DFT results

[r2SCAN with HSE06 band edges] Ti3Ru deposited on HfO2 (remark: a learned potential made the glass; doubtful): hole barrier height = 4.263 eV
[dielectric-dependent PBE0] amorphous Ge0.7Si0.3O2 on GaN (remark: a learned potential made the glass): calculated insulator band gap = 7.447 eV